Simulation summary

At the vdW-DF-cx level, Rh₃V₂ [Immm] (at a pressure of 8 GPa) shows a near-Fermi-level density of states (DOS, window half-width ≈ 0.2 eV) of 1.038 states/eV per atom.